Computed values

With RPBE, we obtain for the (010) facet of AsCu3SSe3 in Cm, #8 a RPBE-calculated carbon adsorption energy ΔE_C* of 3.23 eV.
Calculations on Ca3Cu8Sn4 in P63mc, #186 with r2SCAN yield an atomic volume of 18 Å3/atom.
Calculations on hexagonal CrSi2 (start: r²SCAN) with G₀W₀@r²SCAN yield a lowest direct r2SCAN+G0W0 bandgap of 0.77 eV and an Eg,dir − Eg (G0W0 on r2SCAN) of 0.23 eV. Experimentally, it has a smallest direct gap of 0.67 eV (optical absorption).
With r²SCAN+rVV10, we obtain for AuLa5Te4 in I4/m, #87 a net magnetic moment μ of 0.0 μ_B/atom.
Calculations on GaO6Sr2Ta in I4/m, #87 (ion: H, by: interstitial, directions: 3) with a learned potential (on structures that it relaxed and DFT didn't) yield a MLIP hydrogen interstitial migration energy for three-dimensional diffusion of 0.57 eV.
With r2SCAN, we obtain for TiSn2O6 in P-421m an atomic volume of 12 Å3/atom.
With r2SCAN, we obtain for fluorite-type PtSn2 in Fm-3m a theoretical density of 10.54 g/cm³, an E_hull (compound itself excluded from the hull) of -13 meV per atom, an energy of cohesion of 4.47 eV/atom and a DOS(EF) of 0.30 per eV per atom.
With r2SCAN, we obtain for a neutral Ni-site vacancy in In9Nd11Ni4 in Cmmm, #65 (nickel-rich environment) a formation enthalpy of 0.6 eV.